Calculated properties

According to DFT-HSE06, the Ga-Zn pair (GaSn–ZnSn) in rutile tin(IV) oxide [P4_2/mnm, No. 136] (charge -2, spin 1/2, about Cs symmetry, nucleus: Zn with 6 O at 2.04 to 2.29 Å, part of the defect, 2.29 Å from the atom with the most spin) (remark: the isotropic part lacks core polarization) has a ⁶⁷Zn principal hyperfine coupling constant (smallest in magnitude) of -4.91 MHz, an intermediate-magnitude principal value of the ⁶⁷Zn hyperfine tensor of -5.07 MHz and a ⁶⁷Zn principal hyperfine coupling constant (largest in magnitude) of -5.65 MHz. According to HSE06 ΔSCF on r²SCAN+rVV10 geometries, a surface O atom (bonded to H and 2 Ti; donating an H bond to Br; 1.2 Å below the adsorbate-free surface's top heavy atom) beside reacted HBr (split into Br (on Ti) and H (on O)) on chlorinated rutile TiO2(110), with 2.6 terminal Cl and 2.6 bridging Cl per nm² (coverage 0.87 per nm²) (remark: its lab check passed, but had no case like this; other products may be lower) has a binding energy E_b of the oxygen 1s level with respect to the vacuum level of the surface without adsorbates (calibrated to one measured line) of 537.78 eV and a XPS chemical shift of O 1s from the substrate component of 1.11 eV. At the PBE0-D3(BJ) on r²SCAN+rVV10 geometries level, the reaction Nb-O + NH3 → Nb-NH2 + H-O of one molecule with one Nb-O bond in amorphous-phase Nb2O5 (at one 2.05 Å bond picked as typical, with the attacked Nb bonded to 7 O, and the leaving O to 2 Nb at an angle of 110° to the bond) (remark: a learned potential made the glass; the attacked bond doesn't fully break) shows a computed electronic gap of the cell at k = 0 in the transition state (TS) of 4.77 eV and a computed E_g(Γ) of the product cell of 4.65 eV. At the LAK on r²SCAN geometries level, an O atom (neighbours Ga at 1.77 Å (which has 3 O), Zn at 1.98 Å (4 O), In at 2.10 Å (5 O); 3.03 Å from the defect) at an O vacancy (charge 0; the missing O was bonded to 1 In and 2 Ga; nearest metals Ga at 1.6 Å, In at 1.9 Å, Ga at 2.4 Å, Zn at 2.8 Å and In at 3.6 Å) in amorphous InGaZnO_x (In/Ga/Zn molar ratio 1/2/1) (remark: such values missed their lab check; a learned potential made the glass) shows a ¹⁷O quadrupolar coupling constant C_Q of 5.49 MHz and an asymmetry parameter η of the electric field gradient tensor of 0.53. According to r²SCAN+rVV10 with HSE06 band edges, Nb at the Cd position (NbCd) in zincblende cadmium(II) telluride (remark: spin-orbit coupling matters here, and is left out; less sure for a partly filled d or f shell) has a transition level ε(1+/0) measured from the VBM of 1.56 eV and a transition level ε(1+/0) measured down from the CBM of 0.02 eV. At the harmonic transition-state theory on RPBE//rev-vdW-DF2 level, the reaction chd* → cyclo[CH2CHCHCHCHCH]* + H* on Ru(0001) precovered with 2.9 CH2CHCH2 per nm² (1.02 nm² cell, chd: 1,3-cyclohexadiene) (remark: any barrier to entering the layer is left out; may be too fast, as any rise to the separated fragments isn't counted) shows a log10(reaction probability per collision from the gas) at 300 °C, site blocking by the layer ignored of -13.7. According to DFT-r2SCAN, Sc on Ga's site next to a vacancy of Ga in zinc-blende GaP [F-43m] (in the lowest form on its migration path) (remark: a rival form or path lies close; not checked against measurements) has a relaxation volume of the defect with charge -3, electron chemical potential at the VBM of -0.9 Å3 and an Ω_rel for q = -3 with E_F at the conduction-band minimum of 8.3 Å3. At the HSE06-D3(BJ)//r²SCAN+rVV10 with a CCSD(T) cluster correction level, the etch step (*Si)Si(OH)3 + H(g) → *Si• + SiH(OH)3(g) (H• breaking the last Si-Si back bond) on Si(111):H (1 H per top Si) (1.15 nm² cell) (remark: not checked against measurements) shows an E_ads of the reactant (negative if bound) of -0.01 eV, a net energy change from isolated reactants to isolated products of -0.95 eV, a reaction energy from separated reactants to adsorbed products of -1.30 eV and an energy required to desorb the volatile reaction product of 0.35 eV. At the transition-state theory on rev-vdW-DF2 with r²SCAN+rVV10's prefactor level, a single Zn adatom on bare α-Al2O3(0001) (remark: the same calculation in r2SCAN+rVV10 missed its lab check on barriers) shows a site-to-site jump frequency per path along the easiest direction at 25 °C of 3.2e+10 s⁻¹ and a site-to-site jump frequency per path along the easiest direction at 100 °C of 8.1e+10 s⁻¹. At the r²SCAN+rVV10//rev-vdW-DF2 level, the reaction Si2H6* → 2 SiH3* on Si-terminated PtSi(011) (axes b < a < c) precovered with 15.8 Si per nm² (1.58 nm² cell) (remark: the same calculation in rev-vdW-DF2 missed its lab check on clean surfaces' barriers; the surface itself rearranges; the layer rearranges into a lower form than its reference; the search may have missed a lower arrangement of the layer) shows an E_TS − E(separately adsorbed products) of 2.57 eV. According to DFT-r2SCAN, the C-O pair (CAs–OAs) in zincblende aluminium arsenide [F-43m, No. 216] (charge 0, Cs symmetry, local vibrational mode: the 5th highest of 12 found about its light atoms) (remark: further local modes may be missing) has a harmonic ¹⁶O → ¹⁸O isotope shift for the defect O atom of -17.9 cm^-1. According to RPBE, diffusion of the pair of substitutional Mg and a vacancy on Si sites in bulk C11b MoSi2 (remark: not checked against measurements) has a migration barrier E_m of 0.78 eV.